Mo6B3C (space group Amm2), (001)-plane biaxial strain: -1.5%; HSE06; lowest optical phonon at the zone centre (negative if imaginary): 130.8 cm⁻¹
BaIrF6 (space group R-3m), (11-20)-plane biaxial strain: +1.5%; r2SCAN (remark: doubtful: the cells may be in different spin or electronic states, so their differences needn't come from the stated change); lowest optical phonon at the zone centre (negative if imaginary): -301.5 cm⁻¹
L12-ordered CoPt3, (001)-plane biaxial strain: +1.5%; HSE06; lowest optical phonon at the zone centre (negative if imaginary): 106.7 cm⁻¹
InAl5AsSb5 (space group P3m1), under an applied pressure of 3 GPa; r2SCAN; lowest optical phonon at the zone centre (negative if imaginary): 31.17 cm⁻¹
Cs3AsS3 (space group R3m); r²SCAN+D4; lowest optical phonon at the zone centre (negative if imaginary): 43.06 cm⁻¹; mean electronic relative permittivity: 3.779; long-wavelength refractive index (mean over directions): 1.944; birefringence (extraordinary less ordinary index): -0.109
ZnSiAs2 (space group R3m), +2% biaxial strain in the (11-20) plane, other dimensions held; r2SCAN; lowest optical phonon at the zone centre (negative if imaginary): 69.43 cm⁻¹
In2SeS (space group R3m); PET-MAD-S 1.6+D3(BJ) (machine-learned potential); lowest optical phonon at the zone centre (negative if imaginary): 39.41 cm⁻¹
V2MoRu (space group Fm-3m); PET-OMat-S (machine-learned potential); lowest optical phonon at the zone centre (negative if imaginary): 195.0 cm⁻¹